{"compound": "monoclinic GdGe2Ru", "space_group": "P21/m, monoclinic", "method": "MACE-MPA-0 (machine-learned potential)", "GH [GPa]": 38.61, "aggregate Young's modulus Y (VRH) [GPa]": 103.3, "VRH Poisson's ratio": 0.337, "polycrystalline longitudinal sound velocity [km s⁻¹]": 4.314, "polycrystalline transverse sound velocity [km s⁻¹]": 2.138, "elastic-constant Debye temperature TD [K]": 263.9}
{"compound": "monoclinic AgAuSSe2Si", "space_group": "P21, monoclinic", "method": "PET-MAD-S 1.6+D3(BJ) (machine-learned potential)", "remark": "doubtful: it relaxed to a cell whose proportions differ from the given one's by over 8%", "GH [GPa]": 14.08, "aggregate Young's modulus Y (VRH) [GPa]": 34.89, "VRH Poisson's ratio": 0.239, "polycrystalline longitudinal sound velocity [km s⁻¹]": 2.611, "polycrystalline transverse sound velocity [km s⁻¹]": 1.529, "elastic-constant Debye temperature TD [K]": 174.9}
{"compound": "tetragonal PbSi2Ti5", "space_group": "I4/mcm, tetragonal", "method": "SevenNet-0 (machine-learned potential)", "GH [GPa]": 38.26, "aggregate Young's modulus Y (VRH) [GPa]": 101.4, "single-crystal elastic constant C11 [GPa]": 181.0, "single-crystal elastic constant C12 [GPa]": 63.14, "single-crystal elastic constant C13 [GPa]": 75.02, "single-crystal elastic constant C33 [GPa]": 107.8}
{"compound": "tetragonal CsO4Rb2Tc", "space_group": "I-4, tetragonal", "method": "GGA-PBEsol", "GH [GPa]": 9.77, "aggregate Young's modulus Y (VRH) [GPa]": 26.24, "single-crystal elastic constant C11 [GPa]": 62.53, "single-crystal elastic constant C12 [GPa]": 22.93, "single-crystal elastic constant C13 [GPa]": 23.74}
{"compound": "triclinic CrRhTa2V2", "space_group": "P-1, triclinic", "method": "PET-OMat-S (machine-learned potential)", "GH [GPa]": 79.60, "aggregate Young's modulus Y (VRH) [GPa]": 211.8, "max. Γ phonon freq. (computed cell) [1/cm]": 289.4, "total-energy difference E − E(ordered Amm2) [meV/atom]": 22.16, "VRH Poisson's ratio": 0.330, "polycrystalline longitudinal sound velocity [km s⁻¹]": 5.234}
{"compound": "trigonal CsGeI6Sb", "space_group": "P312, trigonal", "method": "r²SCAN", "GH [GPa]": 3.76, "aggregate Young's modulus Y (VRH) [GPa]": 10.02, "single-crystal elastic constant C11 [GPa]": 18.79, "single-crystal elastic constant C12 [GPa]": 8.84, "single-crystal elastic constant C13 [GPa]": 7.48}
{"compound": "orthorhombic F2OTi", "space_group": "Cmmm, orthorhombic", "system": "lattice parameters set to NbOF2 values", "method": "GGA-PBEsol", "GH [GPa]": 60.20, "aggregate Young's modulus Y (VRH) [GPa]": 142.6, "polycrystalline longitudinal sound velocity [km s⁻¹]": 7.633, "polycrystalline transverse sound velocity [km s⁻¹]": 4.746, "elastic-constant Debye temperature TD [K]": 620.4}
{"compound": "tetragonal GaMnSm", "space_group": "P4/nmm, tetragonal", "method": "MACE-MPA-0 (machine-learned potential)", "GH [GPa]": 24.23, "aggregate Young's modulus Y (VRH) [GPa]": 62.48, "single-crystal elastic constant C11 [GPa]": 73.11, "single-crystal elastic constant C12 [GPa]": 26.94, "single-crystal elastic constant C13 [GPa]": 43.42, "single-crystal elastic constant C33 [GPa]": 77.01}
{"compound": "cubic AlFeMgNb", "space_group": "F-43m, cubic", "method": "r²SCAN", "GH [GPa]": 67.82, "aggregate Young's modulus Y (VRH) [GPa]": 176.9, "single-crystal elastic constant C11 [GPa]": 218.2, "single-crystal elastic constant C12 [GPa]": 117.0, "single-crystal elastic constant C44 [GPa]": 82.51}
{"compound": "trigonal Mg2PbS3", "space_group": "P-3m1, trigonal", "method": "MACE-MPA-0 (machine-learned potential)", "GH [GPa]": 36.20, "aggregate Young's modulus Y (VRH) [GPa]": 91.50, "single-crystal elastic constant C11 [GPa]": 106.9, "single-crystal elastic constant C12 [GPa]": 42.79, "single-crystal elastic constant C13 [GPa]": 41.08, "single-crystal elastic constant C33 [GPa]": 117.4}
{"compound": "trigonal O3Sr2Zn", "space_group": "P-3m1, trigonal", "system": "lattice parameters set to Ca2ZnO3 values", "method": "SevenNet-0+D3(BJ) (machine-learned potential)", "GH [GPa]": 40.18, "aggregate Young's modulus Y (VRH) [GPa]": 113.6, "single-crystal elastic constant C11 [GPa]": 246.0, "single-crystal elastic constant C12 [GPa]": 213.1, "single-crystal elastic constant C13 [GPa]": 196.4, "single-crystal elastic constant C33 [GPa]": 284.7}
{"compound": "monoclinic HIOSr", "space_group": "C2/m, monoclinic", "system": "lattice parameters set to SrHOBr values", "method": "GGA-PBEsol", "GH [GPa]": 8.57, "aggregate Young's modulus Y (VRH) [GPa]": 24.21, "VRH Poisson's ratio": 0.412, "polycrystalline longitudinal sound velocity [km s⁻¹]": 3.462, "polycrystalline transverse sound velocity [km s⁻¹]": 1.342}
{"compound": "tetragonal Au5MgP", "space_group": "P4/mmm, tetragonal", "method": "SevenNet-l3i5 (machine-learned potential)", "GH [GPa]": 12.16, "aggregate Young's modulus Y (VRH) [GPa]": 35.13, "single-crystal elastic constant C11 [GPa]": 134.6, "single-crystal elastic constant C12 [GPa]": 97.98, "single-crystal elastic constant C13 [GPa]": 91.63, "single-crystal elastic constant C33 [GPa]": 116.6}
{"compound": "Al5P2As3", "space_group": "I-4m2", "method": "GFN1-xTB (tight binding)", "GH [GPa]": 31.56, "aggregate Young's modulus Y (VRH) [GPa]": 82.12, "single-crystal elastic constant C11 [GPa]": 118.7, "single-crystal elastic constant C12 [GPa]": 32.08, "single-crystal elastic constant C13 [GPa]": 55.33, "single-crystal elastic constant C33 [GPa]": 96.10}
{"compound": "orthorhombic Al2SSe2", "space_group": "Immm, orthorhombic", "method": "PET-OMat-S (machine-learned potential)", "GH [GPa]": 42.18, "aggregate Young's modulus Y (VRH) [GPa]": 102.4, "VRH Poisson's ratio": 0.214, "polycrystalline longitudinal sound velocity [km s⁻¹]": 5.389, "polycrystalline transverse sound velocity [km s⁻¹]": 3.250, "elastic-constant Debye temperature TD [K]": 392.3}
{"compound": "rhombohedral As2CuO6Pt", "space_group": "R3, rhombohedral", "method": "MACE-MPA-0 (machine-learned potential)", "GH [GPa]": 10.06, "aggregate Young's modulus Y (VRH) [GPa]": 27.54, "single-crystal elastic constant C11 [GPa]": 68.71, "single-crystal elastic constant C12 [GPa]": 34.39, "single-crystal elastic constant C13 [GPa]": 8.03, "single-crystal elastic constant C33 [GPa]": 77.82}
{"compound": "orthorhombic Ga3La2PdRh2", "space_group": "Amm2, orthorhombic", "method": "PET-MAD-S 1.6 (machine-learned potential)", "GH [GPa]": 20.54, "aggregate Young's modulus Y (VRH) [GPa]": 57.04, "VRH Poisson's ratio": 0.388, "polycrystalline longitudinal sound velocity [km s⁻¹]": 3.726, "polycrystalline transverse sound velocity [km s⁻¹]": 1.592, "elastic-constant Debye temperature TD [K]": 195.8}
{"compound": "hexagonal B2V", "method": "PET-OMat-S (machine-learned potential)", "GH [GPa]": 232.6, "aggregate Young's modulus Y (VRH) [GPa]": 544.4, "single-crystal elastic constant C11 [GPa]": 659.2, "single-crystal elastic constant C12 [GPa]": 117.4, "single-crystal elastic constant C13 [GPa]": 117.2, "single-crystal elastic constant C33 [GPa]": 478.9, "measured": "Young's modulus 510 GPa"}
{"compound": "TaAsTe", "space_group": "Immm", "method": "PET-MAD-S 1.6 (machine-learned potential)", "GH [GPa]": 61.71, "aggregate Young's modulus Y (VRH) [GPa]": 152.6, "VRH Poisson's ratio": 0.236, "polycrystalline longitudinal sound velocity [km s⁻¹]": 4.206, "polycrystalline transverse sound velocity [km s⁻¹]": 2.471, "elastic-constant Debye temperature TD [K]": 295.6}
{"compound": "tetragonal AlAu5P", "space_group": "P4/mmm, tetragonal", "method": "PET-OMat-S (machine-learned potential)", "GH [GPa]": 12.30, "aggregate Young's modulus Y (VRH) [GPa]": 35.61, "single-crystal elastic constant C11 [GPa]": 142.7, "single-crystal elastic constant C12 [GPa]": 95.68, "single-crystal elastic constant C13 [GPa]": 107.9, "single-crystal elastic constant C33 [GPa]": 118.3}
{"compound": "monoclinic CaCu2GeS2Se2", "space_group": "C2, monoclinic", "method": "MACE-MPA-0 (machine-learned potential)", "GH [GPa]": 10.88, "aggregate Young's modulus Y (VRH) [GPa]": 30.28, "VRH Poisson's ratio": 0.392, "polycrystalline longitudinal sound velocity [km s⁻¹]": 3.782, "polycrystalline transverse sound velocity [km s⁻¹]": 1.596, "elastic-constant Debye temperature TD [K]": 190.5}
{"compound": "orthorhombic AgPd2Sr2", "space_group": "Immm, orthorhombic", "method": "PET-OMAD-S (machine-learned potential)", "GH [GPa]": 23.78, "aggregate Young's modulus Y (VRH) [GPa]": 62.88, "VRH Poisson's ratio": 0.322, "polycrystalline longitudinal sound velocity [km s⁻¹]": 3.598, "polycrystalline transverse sound velocity [km s⁻¹]": 1.843, "elastic-constant Debye temperature TD [K]": 214.5}
{"compound": "tetragonal F4La2Se2Sr", "space_group": "I4/mmm, tetragonal", "system": "lattice parameters set to SrLa2S2F4 values", "method": "r²SCAN", "GH [GPa]": 51.33, "aggregate Young's modulus Y (VRH) [GPa]": 132.9, "single-crystal elastic constant C11 [GPa]": 177.2, "single-crystal elastic constant C12 [GPa]": 73.38, "single-crystal elastic constant C13 [GPa]": 80.73}
{"compound": "monoclinic ordered Cs0.4Na0.6Br", "space_group": "C2/m, monoclinic", "method": "PET-MAD-S 1.6+D3(BJ) (machine-learned potential)", "GH [GPa]": 8.50, "aggregate Young's modulus Y (VRH) [GPa]": 21.99, "VRH Poisson's ratio": 0.293, "polycrystalline longitudinal sound velocity [km s⁻¹]": 2.845, "polycrystalline transverse sound velocity [km s⁻¹]": 1.540, "elastic-constant Debye temperature TD [K]": 157.9}